First-principles data

Task: estimate the DFT (r2SCAN) result for a thin (110)-oriented layer of Sn2Au3Sb (~13 Å thick, indexed on the ordered crystal's axes, outermost Sn replaced by Ge) (remark: doubtful).
Answer: density of electronic states g(E) within roughly 0.2 eV on either side of the Fermi level 0.402 states/eV per atom

Q: What does DFT-PBEsol give for a (0001)-oriented surface of Mn3Cr2V4 in #164 (film thickness 14.9 Å)?
A: The density of electronic states g(E) within roughly 0.2 eV on either side of the Fermi level is 0.829 states/eV per atom.

Q: What does HSE12s give for a (11-20)-oriented surface of GaSrSi in #187 (film thickness 22.9 Å)?
A: The density of electronic states g(E) within roughly 0.2 eV on either side of the Fermi level is 0.285 states/eV per atom.

Task: estimate the DFT-PBEsol result for a (100)-oriented surface of Ti5Te in #65 (film thickness 8.1 Å).
Answer: density of electronic states g(E) within roughly 0.2 eV on either side of the Fermi level 1.558 states/eV per atom

Q: What does hybrid DFT (HSE06) give for a (110)-oriented surface of Cu3La2Ca in #123 (film thickness 10.0 Å)?
A: The density of electronic states g(E) within roughly 0.2 eV on either side of the Fermi level is 0.614 states/eV per atom.

Q: What does DFT-PBEsol give for a thin (0001)-oriented layer of Bi2Ti6N (~14 Å thick, indexed on the ordered crystal's axes, outermost Bi replaced by Sc)?
A: The density of electronic states g(E) within roughly 0.2 eV on either side of the Fermi level is 1.352 states/eV per atom, the spin polarisation of the electronic states near the Fermi level is 4.74 % and the maximum site-projected spin moment is 0.359 Bohr magnetons.

Task: estimate the DFT (LDA) result for a (101)-oriented surface of Zn4Ni5Ir in #123 (film thickness 10.4 Å).
Answer: density of electronic states g(E) within roughly 0.2 eV on either side of the Fermi level 0.774 states/eV per atom

Task: estimate the DFT (r2SCAN) result for the (11-20) surface of Hf2NiCu3Al2 in P3m1 (10.4 Å film).
Answer: density of electronic states g(E) within roughly 0.2 eV on either side of the Fermi level 0.537 states/eV per atom